Crystal; Case; Functional; ⟨d⟩ of the stretching bonds [Å]
Si(001)-(2×1) surface covered with adsorbed chlorine; band of the Si-Cl stretch of Cl bonded to Si (one mode per cell) at the reacting site before the step H(g) + Cl* → HCl(g) (at a surface Si atom), simulation cell of 2.4 nm²; rev-vdW-DF2; 2.074